Computed values

We ran r2SCAN ΔSCF on r2SCAN+rVV10 geometries on a surface Si atom (bonded to N and 2 Si, and to F of the adsorbate; 1.6 Å below the adsorbate-free surface's top heavy atom) beside reacted F2 (split into 2 × F (on Si)) on Si(100)-(2×1), with one NH2 and one H on each dimer, and every NH2 on the same side of the row (coverage 0.85 per nm²) (remark: other products may be lower) and found that its Si 2p3/2 XPS peak position on a binding-energy scale zeroed at the adsorbate-free surface's vacuum level and calibrated with one measured line is 104.88 eV, its silicon 2p3/2 core-electron binding energy shift (ΔCEBE) from the same level in the substrate is 1.64 eV, its Si 2p3/2 BE shift from the substrate line (initial-state part only) is 0.84 eV and its relaxation contribution to the Si 2p3/2 chemical shift with respect to the substrate peak is 0.80 eV.

When a Si atom (in C4H11NSi; bonded to N and 2 C, and to O of the surface) of the adsorbed product of the step O-SiMe2(NMe2)* + H → O-SiMe2(NMeCH2)* + H2 (earlier: SiMe2(NMe2)2 binds at O-H and loses NMe2 as HNMe2) on α-cristobalite SiO2(101) with 4.9 single silanols per nm² (coverage 0.61 per nm²) is calculated with HSE06 ΔSCF on r2SCAN+rVV10 geometries (remark: its lab check passed, but had no case like this; the product may have lower forms), the Si 2p3/2 XPS peak position on a binding-energy scale zeroed at the adsorbate-free surface's vacuum level and calibrated with one measured line is 107.07 eV and the silicon 2p3/2 core-electron binding energy shift (ΔCEBE) from the same level in the substrate is -1.62 eV.